According to BLYP, the (11-20) AlB2-type tantalum diboride surface (9.3 Å film) has an electronic density of states near the Fermi level (within about 0.2 eV) of 0.307 states/eV per atom.
At the DFT-r2SCAN level, a (110)-oriented slab of CaZnIn<sub>4</sub> (about 13 Å thick (on the ordered crystal's own axes), with Sr for the outermost Ca) (remark: doubtful) shows an electronic density of states near the Fermi level (within about 0.2 eV) of 0.370 states/eV per atom.
According to r²SCAN+SOC, the (110) surface of VMo8 (I4/mmm) (13.2 Å film) has an electronic density of states near the Fermi level (within about 0.2 eV) of 0.670 states/eV per atom.
At the r²SCAN+SOC level, CaCu2As2 (P-3m1) shows an electronic density of states near the Fermi level (within about 0.2 eV) of 0.592 states/eV per atom.